{"formula": "alpha-quartz silica", "sg": "P3_221, #154", "case": "nearest-neighbor H_i–C_O pair, most stable configuration of each charge state", "xc": "DD-r2SCAN", "remark": "the supercell may bias an open shell's anisotropy; not checked against measurements", "P_min (q = 0), lowest principal value of the elastic dipole tensor Pij (P > 0 for expansion) [eV]": 0.2, "P2 (q = 0), elastic dipole tensor eigenvalue with P1 ≤ P2 ≤ P3 (positive for expansion) [eV]": 0.6, "largest principal value of the elastic dipole tensor in charge state 0 (positive for lattice expansion) [eV]": 6.6}
{"formula": "monoclinic gallium(III) oxide", "case": "nearest-neighbor O_i–Al_Ga pair, most stable configuration of each charge state", "xc": "DD-r2SCAN", "remark": "not checked against measurements", "P_min (q = 0), lowest principal value of the elastic dipole tensor Pij (P > 0 for expansion) [eV]": 1.0, "P2 (q = 0), elastic dipole tensor eigenvalue with P1 ≤ P2 ≤ P3 (positive for expansion) [eV]": 5.9, "largest principal value of the elastic dipole tensor in charge state 0 (positive for lattice expansion) [eV]": 12.6}
{"formula": "wurtzite GaN", "sg": "P63mc", "case": "W on Ga's site, in its lowest form at each charge", "xc": "r2SCAN meta-GGA", "remark": "not checked against measurements", "P_min (q = +1, EF at VBM), lowest principal value of the elastic dipole tensor Pij (P > 0 for expansion) [eV]": 2.7, "intermediate principal value of the elastic dipole tensor (positive = expansive) for charge state +1, Fermi level at the VBM [eV]": 8.9, "largest principal value of the elastic dipole tensor in charge state +1 with the Fermi level at the VBM (positive for lattice expansion) [eV]": 8.9}
{"formula": "4H-silicon carbide", "case": "nearest-neighbor H_i–C_Si pair, most stable configuration of each charge state", "xc": "r2SCAN meta-GGA", "remark": "not checked against measurements", "P_min (q = -1, EF at VBM), lowest principal value of the elastic dipole tensor Pij (P > 0 for expansion) [eV]": -8.8, "intermediate principal value of the elastic dipole tensor (positive = expansive) for charge state -1, Fermi level at the VBM [eV]": -8.2, "largest principal value of the elastic dipole tensor in charge state -1 with the Fermi level at the VBM (positive for lattice expansion) [eV]": 12.5}
{"formula": "monoclinic HfO2", "sg": "P21/c", "case": "vacancy of O next to interstitial H, in its lowest form at each charge", "xc": "HSE06 hybrid DFT", "remark": "the supercell may bias an open shell's anisotropy; not checked against measurements", "P_min (q = -2, EF at VBM), lowest principal value of the elastic dipole tensor Pij (P > 0 for expansion) [eV]": -5.6, "intermediate principal value of the elastic dipole tensor (positive = expansive) for charge state -2, Fermi level at the VBM [eV]": 0.9, "largest principal value of the elastic dipole tensor in charge state -2 with the Fermi level at the VBM (positive for lattice expansion) [eV]": 11.8}
{"formula": "α-cobalt", "case": "In_Co defect", "xc": "RPBE", "remark": "this method missed its lab check", "lowest eigenvalue of the elastic dipole tensor (positive for lattice expansion) [eV]": 10.9, "middle principal value of the elastic dipole tensor Pij (positive = expands the crystal) [eV]": 10.9, "maximum eigenvalue of the elastic dipole tensor Pij (positive = expansive) [eV]": 11.9}
{"formula": "beta-silicon nitride", "case": "nearest-neighbor Va_N–C_Si pair, most stable configuration of each charge state", "xc": "r2SCAN meta-GGA", "remark": "the supercell may bias an open shell's anisotropy; not checked against measurements", "P_min (q = 0), lowest principal value of the elastic dipole tensor Pij (P > 0 for expansion) [eV]": -24.1, "P2 (q = 0), elastic dipole tensor eigenvalue with P1 ≤ P2 ≤ P3 (positive for expansion) [eV]": -22.1, "largest principal value of the elastic dipole tensor in charge state 0 (positive for lattice expansion) [eV]": -1.2}
{"formula": "hexagonal lanthana", "sg": "P-3m1, #164", "case": "Co_La defect, most stable configuration of each charge state", "xc": "DD-r2SCAN", "remark": "the supercell may bias an open shell's anisotropy; not checked against measurements", "P_min (q = -2, EF at VBM), lowest principal value of the elastic dipole tensor Pij (P > 0 for expansion) [eV]": 1.0, "intermediate principal value of the elastic dipole tensor (positive = expansive) for charge state -2, Fermi level at the VBM [eV]": 5.9, "largest principal value of the elastic dipole tensor in charge state -2 with the Fermi level at the VBM (positive for lattice expansion) [eV]": 6.5}
{"formula": "θ-aluminum oxide", "sg": "C2/m, #12", "case": "H_i defect, most stable configuration of each charge state", "xc": "r2SCAN meta-GGA", "remark": "not checked against measurements", "P_min (q = +1, EF at VBM), lowest principal value of the elastic dipole tensor Pij (P > 0 for expansion) [eV]": -0.8, "intermediate principal value of the elastic dipole tensor (positive = expansive) for charge state +1, Fermi level at the VBM [eV]": 3.5, "largest principal value of the elastic dipole tensor in charge state +1 with the Fermi level at the VBM (positive for lattice expansion) [eV]": 6.0}
{"formula": "w-aluminum nitride", "case": "O_i defect, most stable configuration of each charge state", "xc": "r2SCAN meta-GGA", "remark": "not checked against measurements", "P_min (q = -2, EF at VBM), lowest principal value of the elastic dipole tensor Pij (P > 0 for expansion) [eV]": 3.4, "intermediate principal value of the elastic dipole tensor (positive = expansive) for charge state -2, Fermi level at the VBM [eV]": 20.7, "largest principal value of the elastic dipole tensor in charge state -2 with the Fermi level at the VBM (positive for lattice expansion) [eV]": 20.7}
{"formula": "diamond cubic silicon", "case": "nearest-neighbor C_i–Sn_Si pair, most stable configuration of each charge state", "xc": "r2SCAN meta-GGA", "P_min (q = +1, EF at VBM), lowest principal value of the elastic dipole tensor Pij (P > 0 for expansion) [eV]": 1.2, "intermediate principal value of the elastic dipole tensor (positive = expansive) for charge state +1, Fermi level at the VBM [eV]": 13.5, "largest principal value of the elastic dipole tensor in charge state +1 with the Fermi level at the VBM (positive for lattice expansion) [eV]": 22.6}
{"formula": "monoclinic ZrO2", "sg": "P21/c", "case": "Os on Zr's site, in its lowest form at each charge", "xc": "HSE06 hybrid DFT", "remark": "the supercell may bias an open shell's anisotropy; not checked against measurements", "P_min (q = -1, EF at VBM), lowest principal value of the elastic dipole tensor Pij (P > 0 for expansion) [eV]": -5.9, "intermediate principal value of the elastic dipole tensor (positive = expansive) for charge state -1, Fermi level at the VBM [eV]": -1.6, "largest principal value of the elastic dipole tensor in charge state -1 with the Fermi level at the VBM (positive for lattice expansion) [eV]": 3.5}
{"formula": "c-indium(III) oxide", "case": "C_i defect, in the lowest-lying minimum on its diffusion path", "xc": "r2SCAN meta-GGA", "remark": "a rival form or path lies close; not checked against measurements", "P_min (q = +4, EF at VBM), lowest principal value of the elastic dipole tensor Pij (P > 0 for expansion) [eV]": 19.1, "intermediate principal value of the elastic dipole tensor (positive = expansive) for charge state +4, Fermi level at the VBM [eV]": 24.7, "largest principal value of the elastic dipole tensor in charge state +4 with the Fermi level at the VBM (positive for lattice expansion) [eV]": 26.3}
{"formula": "carbon (C)", "sg": "Fd-3m, #227", "case": "nearest-neighbor C_i–C_i pair, most stable configuration of each charge state", "xc": "DD-r2SCAN", "P_min (q = +1, EF at VBM), lowest principal value of the elastic dipole tensor Pij (P > 0 for expansion) [eV]": 19.1, "intermediate principal value of the elastic dipole tensor (positive = expansive) for charge state +1, Fermi level at the VBM [eV]": 22.5, "largest principal value of the elastic dipole tensor in charge state +1 with the Fermi level at the VBM (positive for lattice expansion) [eV]": 124.2}
{"formula": "IGZO (InGaZnO4)", "sg": "P2/m, #10", "case": "nearest-neighbor Sn_Ga–N_O pair, ordered cation arrangement, most stable geometry at each charge q", "xc": "HSE06 hybrid DFT", "remark": "the supercell may bias an open shell's anisotropy; not checked against measurements", "P_min (q = +1, EF at VBM), lowest principal value of the elastic dipole tensor Pij (P > 0 for expansion) [eV]": 8.8, "intermediate principal value of the elastic dipole tensor (positive = expansive) for charge state +1, Fermi level at the VBM [eV]": 9.8, "largest principal value of the elastic dipole tensor in charge state +1 with the Fermi level at the VBM (positive for lattice expansion) [eV]": 15.8}
{"formula": "ordered Hf0.5Zr0.5O2", "sg": "Pc, #7", "case": "Fe_Hf defect, ordered alloy, lowest-energy configuration for each charge state", "xc": "HSE06 hybrid DFT", "remark": "the supercell may bias an open shell's anisotropy; not checked against measurements", "P_min (q = -1, EF at VBM), lowest principal value of the elastic dipole tensor Pij (P > 0 for expansion) [eV]": -2.8, "intermediate principal value of the elastic dipole tensor (positive = expansive) for charge state -1, Fermi level at the VBM [eV]": -2.1, "largest principal value of the elastic dipole tensor in charge state -1 with the Fermi level at the VBM (positive for lattice expansion) [eV]": 2.2}